Calculations on a Cl atom (bonded to Si) of intact adsorbed SiCl2 on hydroxylated monoclinic HfO2(-111), with 2.3 terminal OH and 2.3 bridging OH per nm² (coverage 0.76 per nm²) with r²SCAN+rVV10 (remark: at best metastable, as a reacted form is lower) yield a Cl–Si bond length of 2.12 Å and a height z (z = 0 at the top heavy atom of the adsorbate-free surface) of 3.1 Å.

With r²SCAN+rVV10, we obtain for a Cl atom (in a molecule with no bond to the surface; bonded to Si; one of 3 alike) of intact adsorbed Si(nPr)Cl3 on bare Cu(111) (coverage 1.14 per nm²) (remark: at best metastable, as a reacted form is lower) a Cl–Si bond length of 2.05 Å and a height z (z = 0 at the top heavy atom of the adsorbate-free surface) of 3.1 Å.